Calculated properties

## Ni(pyrazine)2ZrF6 at +0.6% strain
r2SCAN-D4 results
binding energy of CO2: 68.3 kJ mol⁻¹
binding energy of C2H2: 61.5 kJ mol⁻¹
binding energy of xenon: 32.4 kJ mol⁻¹

## Ho2Ni2Pb (space group Cmmm)
DFT (r2SCAN) results
cell volume per atom: 20.3 Å³ per atom

## PaON (space group Pnma)
DFT (r2SCAN) results
magnetization M: 0.00 μ_B/atom

## ZrTcSi (space group P-62m)
DFT (PBEsol) results
cell volume per atom: 15.7 Å³ per atom

## HoPaAl4 (space group P6/mmm)
DFT (r2SCAN) results
ρ: 6.79 g/cm³
decomposition energy (negative if stable): 89 meV atom⁻¹
Fermi-level density of states: 0.74 per eV per atom

## Ba3Sc2O5Se (space group P4/mmm)
DFT (r2SCAN) results
magnetization M: 0.00 μ_B/atom

## SrHCl (space group P4/nmm)
an estimate of Eu²⁺'s light (r2SCAN+U ΔSCF and a learned potential's force constants) results
predicted Stokes shift ΔS for Eu²⁺: 0.60 eV
estimated spectral width of the luminescence band of divalent europium at 300 K: 350 meV

## RbAuS (space group Cmcm)
hybrid DFT (HSE06) results
calculated minimum direct energy gap: 3.15 eV